Calculated properties

| compound | symmetry | case | functional | electron work function [eV] |
|---|---|---|---|---|
| Tb2Ni2Zn | Immm | (011) surface, no spin | DFT-PBEsol | 3.02 |